r²SCAN predicts that interstitial F at the metastable form of the coincidence interface of Al-terminated θ-CuAl2(001) with N-terminated WC-type TaN(0001) (1.08 nm² of interface per solute atom, surface cell ratio 3:15, relative rotation 15°, residual TaN strain 0.1% / -3.7%) (remark: not checked against measurements; an idealized interface, with no sites tried inside the TaN; the clean interface may be only metastable; a lower structure may exist; the fracture surfaces are metastable; a lower, rearranged form on a fracture surface isn't counted; the host has moments that may be an artifact; the conductor would break within itself first) has an E<sub>FS</sub>^seg, bulk CuAl<sub>2</sub> interstitial site to CuAl<sub>2</sub> fracture surface (negative if bound) of -1.43 eV.

r²SCAN predicts that interstitial H at the coincidence interface of Al-terminated θ-CuAl2(001) with TiN(001) (0.72 nm² of interface per solute atom, surface cell ratio 1:4, relative rotation 0°, residual TiN strain 0.3% / 0.3%) (remark: not checked against measurements; an idealized interface, with no sites tried inside the TiN) has an E<sub>seg</sub>^FS, interstitial solute from bulk CuAl<sub>2</sub> to the TiN fracture surface (negative = bound) of -0.20 eV.